DFT results

F7In3Se, O substitutional on F (O_F) (site 1 of 3) in a sheet, 1-in-21 replacement | r2SCAN+rVV10 (remark: doubtful: it includes the strain energy of another functional's geometry) | ΔE_sub: 3.2 eV
AlBiO6Sr2 [P21/c], Sn substitutional on Al (Sn_Al), 1-in-4 replacement | r2SCAN | ΔE_sub: 3.6 eV
Hf2N4NbV [P3m1], C substitutional on N (C_N) (next to 3 Nb and 3 V), 1-in-16 replacement | r2SCAN | ΔE_sub: 1.2 eV
TiSn4S2Se8 [P3m1], As substituting for S (site 2 of 2), 1 in 6 | HSE06+D3(BJ) (remark: doubtful: it includes the strain energy of another functional's geometry) | ΔE_sub: 2.1 eV
InAlAsSb [R3m], Ge substituting for Al, 1 in 7 | SevenNet-l3i5 (machine-learned potential) | ΔE_sub: 1.0 eV
AuAl7 [Fm-3m], In substituting for Al (next to 12 Al), 1 in 56 | PBEsol | ΔE_sub: 0.9 eV
SbScSe3, Ge substitutional on Sb (Ge_Sb) in a sheet, 1-in-4 replacement | SOGGA | ΔE_sub: 0.2 eV
Ge5Si5Sn2 [P-4m2], Sb substitutional on Sn (Sb_Sn), 1-in-4 replacement | r2SCAN | ΔE_sub: 0.8 eV
S2Ti [I41/amd], Sn substitutional on Ti (Sn_Ti), 1-in-8 replacement | PBEsol | ΔE_sub: 3.4 eV
Zr3O [R-3c], Bi substituting for Zr, 1 in 24 | PBEsol | ΔE_sub: 1.1 eV
Ni2Sc5Sn [Fmmm], Pd substitutional on Ni (Pd_Ni), 1-in-8 replacement | r2SCAN | ΔE_sub: -0.9 eV
UAu2Sn [R-3m], Al substituting for Sn, 1 in 8 | r2SCAN (remark: doubtful: it includes the strain energy of another functional's geometry) | ΔE_sub: -2.0 eV
hexagonal MoSi2, Gd substitutional on Mo (Gd_Mo), 1-in-9 replacement | optPBE-vdW | ΔE_sub: 1.9 eV
Cu4PtSr [P-6m2], Pd substitutional on Cu (Pd_Cu) (6-fold site), 1-in-24 replacement | PBEsol | ΔE_sub: -0.5 eV
Hf5RuZn4 [P4/mmm], Ti substituting for Hf (site 1 of 3), 1 in 20 | r2SCAN+rVV10 | ΔE_sub: 0.0 eV
A15 SnTa3, Sb substitutional on Sn (Sb_Sn), 1-in-16 replacement | r2SCAN | ΔE_sub: -0.3 eV